DFT results

Within r2SCAN+rVV10, Cmcm LaRh(001) on Pnma LaBO3(011) (remark: this method failed a lab check: work of separation) is found to have a work of interfacial separation of 1.46 J m-2. Within r2SCAN+rVV10, the cobalt (100) [Fm-3m]/aluminum nitride (10-10) [P63mc] interface (remark: this method failed a lab check: work of separation) is found to have a work of interfacial separation of 2.39 J m-2. Within r2SCAN+rVV10, the dicalcium germanide (100) [Pnma]/aluminum antimonide (111)B [F-43m] interface, lattice match 2 is found to have a work of interfacial separation of 1.45 J m-2, a minimum distance across the interface d_min of 2.38 angstrom and an interface dipole Δ of -1.61 eV. Within r2SCAN+rVV10, the indium phosphide (111)B [F-43m]/indium monoselenide (0001) [R3m] interface is found to have a work of interfacial separation of 0.351 J m-2, a minimum distance across the interface d_min of 2.69 angstrom and an interface dipole Δ of 0.322 eV. Pa-3 CuS2(100) on P4/nmm BaHfN2(001) was studied in r2SCAN+rVV10 (remark: this method failed a lab check: work of separation), where its work of interfacial separation equals 0.835 J m-2. the magnesium metagermanate (110) [C2/c]/rubidium trisulfide (110) [Cmc21] interface, lattice match 2 was studied in r2SCAN+rVV10, where its work of interfacial separation equals 0.546 J m-2, its minimum distance across the interface d_min equals 2.47 angstrom and its interface dipole Δ equals 1.19 eV. Within r2SCAN+rVV10, the aluminum (111) [Fm-3m]/tantalum monoboride (111) [Cmcm] interface is found to have a work of interfacial separation of 3.25 J m-2, a minimum distance across the interface d_min of 2.18 angstrom and a CPD of -0.266 eV. Within r2SCAN+rVV10, the gallium arsenide (111)B [F-43m]/zirconium diselenide (0001) [P-3m1] interface is found to have a work of interfacial separation of 0.494 J m-2, a minimum distance across the interface d_min of 2.42 angstrom and an interface dipole Δ of -0.627 eV. the tungsten diselenide (0001) [P63/mmc]/alumina (0001) [R-3c] interface was studied in r2SCAN+rVV10, where its work of interfacial separation equals 0.472 J m-2, its minimum distance across the interface d_min equals 2.83 angstrom and its interface dipole Δ equals -0.379 eV. the nickel(II) sulfide (02-21) [R3m]/barium telluride (100) [Fm-3m] interface was studied in r2SCAN+rVV10 (remark: this method failed a lab check: work of separation), where its work of interfacial separation equals 0.756 J m-2. the scandium(III) telluride (001) [Fddd]/tin dioxide (100) [P42/mnm] interface was studied in r2SCAN+rVV10, where its work of interfacial separation equals 0.889 J m-2, its minimum distance across the interface d_min equals 1.93 angstrom and its interface dipole Δ equals -1.03 eV. the Zr5Si3 (10-10) [P63/mcm]/niobium monoboride (010) [Cmcm] interface, lattice match 3 was studied in r2SCAN+rVV10, where its work of interfacial separation equals 4.33 J m-2, its minimum distance across the interface d_min equals 2.72 angstrom and its CPD equals -0.211 eV. Within r2SCAN+rVV10, the SrSn2As2 (0001) [R-3m]/Ti3InN (100) [Pm-3m] interface is found to have a work of interfacial separation of 1.09 J m-2, a minimum distance across the interface d_min of 2.72 angstrom and a CPD of 0.0955 eV. Within r2SCAN+rVV10, the Hf3Al3C5 (0001) [P63/mmc]/cadmium selenide (110) [F-43m] interface (remark: this method failed a lab check: work of separation) is found to have a work of interfacial separation of 1.55 J m-2. Within r2SCAN+rVV10, P63/mmc Pt2B(0001) on Cmc21 Rb2Se3(110) (remark: this method failed a lab check: work of separation) is found to have a work of interfacial separation of 0.989 J m-2. Fm-3m ScS(100) on P63mc BeO(10-10) was studied in r2SCAN+rVV10 (remark: this method failed a lab check: work of separation), where its work of interfacial separation equals 0.523 J m-2. Within r2SCAN+rVV10, Fm-3m Rh(110) on P63/m Nb3Te4(10-10) is found to have a work of interfacial separation of 2.99 J m-2, a minimum distance across the interface d_min of 2.59 angstrom and a CPD of 0.863 eV. Within r2SCAN+rVV10, Im-3m Na(100) on Fm-3m Al(100) is found to have a work of interfacial separation of 0.918 J m-2, a minimum distance across the interface d_min of 3.05 angstrom and a CPD of -1.70 eV. the molybdenum diboride (10-11) [R-3m]/copper (100) [Fm-3m] interface was studied in r2SCAN+rVV10, where its work of interfacial separation equals 4.09 J m-2, its minimum distance across the interface d_min equals 2.00 angstrom and its CPD equals 0.500 eV. the magnesium (10-10) [P63/mmc]/indium monotelluride (100) [Fm-3m] interface was studied in r2SCAN+rVV10, where its work of interfacial separation equals 1.00 J m-2, its minimum distance across the interface d_min equals 2.76 angstrom and its CPD equals -0.758 eV. the cadmium fluoride (111) [Fm-3m]/calcium fluoride (111) [Fm-3m] interface was studied in r2SCAN+rVV10, where its work of interfacial separation equals 1.25 J m-2, its minimum distance across the interface d_min equals 2.32 angstrom and its interface dipole Δ equals 0.195 eV. Within r2SCAN+rVV10, the SrAu2O4 (110) [I41/a]/copper gallium diselenide (110) [I-42d] interface is found to have a work of interfacial separation of 1.57 J m-2, a minimum distance across the interface d_min of 1.83 angstrom and an interface dipole Δ of -0.613 eV. the PrMg (110) [Pm-3m]/copper (111) [Fm-3m] interface, lattice match 4 was studied in r2SCAN+rVV10, where its work of interfacial separation equals 2.67 J m-2, its minimum distance across the interface d_min equals 2.55 angstrom and its CPD equals -1.49 eV. Within r2SCAN+rVV10, Pm-3m TiTc(110) on Pm-3n Nb3Pt(110) is found to have a work of interfacial separation of 4.79 J m-2, a minimum distance across the interface d_min of 2.44 angstrom and a CPD of -0.114 eV. the tin (101) [I41/amd]/rhodium silicide (111) [P213] interface, lattice match 2 was studied in r2SCAN+rVV10, where its work of interfacial separation equals 2.58 J m-2 and its minimum distance across the interface d_min equals 2.59 angstrom. Within r2SCAN+rVV10, Fm-3m ZrO2(110) on P-1 HfZrO4(001) [baddeleyite (001)] is found to have a work of interfacial separation of 2.03 J m-2, a minimum distance across the interface d_min of 1.94 angstrom and an interface dipole Δ of -1.34 eV. Within r2SCAN+rVV10, the scandium trialuminide (100) [Pm-3m]/lutetium (0001) [P63/mmc] interface, lattice match 3 is found to have a work of interfacial separation of 3.00 J m-2, a minimum distance across the interface d_min of 2.85 angstrom and a CPD of 0.765 eV. gold (001) deposited on X1 oxyorthosilicate-structured lanthanum oxyorthosilicate (100) was studied in r2SCAN+rVV10 (remark: this method failed a lab check: a work of adhesion's change between two substrates), where its work of separation (WoS) equals 0.830 J m-2, its min(W_sep, 2γ_metal) equals 0.828 J m-2 and its contact angle θ equals 114 °. Within r2SCAN+rVV10, the KInTe2 (110) [I4/mcm]/zirconia (11-1) [P21/c] interface is found to have a work of interfacial separation of 0.450 J m-2, a minimum distance across the interface d_min of 2.49 angstrom and an interface dipole Δ of -1.27 eV. the titanium trisulfide (10-1) [P21/m]/zinc fluoride (110) [P42/mnm] interface was studied in r2SCAN+rVV10, where its work of interfacial separation equals 0.346 J m-2, its minimum distance across the interface d_min equals 2.50 angstrom and its interface dipole Δ equals 0.147 eV. the yttrium diboride (10-10) [P6/mmm]/Cd2GeAs4 (100) [Pnma] interface, lattice match 2 was studied in r2SCAN+rVV10 (remark: this method failed a lab check: work of separation), where its work of interfacial separation equals 2.21 J m-2. the tin (100) [I41/amd]/titanium hydride (101) [I4/mmm] interface was studied in r2SCAN+rVV10, where its work of interfacial separation equals 1.24 J m-2, its minimum distance across the interface d_min equals 2.53 angstrom and its CPD equals -0.0126 eV.